First-principles data

rhombohedral Sn2HfSiO6 in #146, two-dimensional (2D) nanosheet, 2L
functional: optB88-vdW
remark: doubtful
ionization potential: 4.91 eV

monoclinic Y6N5F in #12
functional: PBEsol
Debye temperature from elastic constants: 575.9 K

Y8As3PS4 in R-3m, neutral As-on-S antisite (site 2 of 2), 32-atom cell
functional: HSE06
density of states within about 0.4 eV of the Fermi energy: 0.261 states/eV per atom

tetragonal Hf2Ge(101) surface in #140, 4.1-Å-thick slab
functional: LDA
density of states within about 0.2 eV of the Fermi energy: 1.084 states/eV per atom

monoclinic Ga2AlAs3(100) surface in #5, 12.0-Å-thick slab
functional: PBEsol
surface energy: 0.77 J/m2

triclinic ordered Cd0.25Hg0.25Zn0.5Se in #1
functional: r2SCAN
calculated largest eigenvalue gap in the neighborhood of the Fermi level: 0.713 eV
calculated occupied-unoccupied gap: 0.713 eV

orthorhombic SeO2 in #26, point defect Ga_Se (site 2 of 2), 1 out of 8
functional: MVS
total spin moment m_s of the cell: 1 Bohr magnetons
highest spin magnetic moment among all atomic sites: 0.765 Bohr magnetons

Sc4S5Se in C2/m, (010) surface, 7.4 Å film
functional: PBEsol
ionization potential: 6.03 eV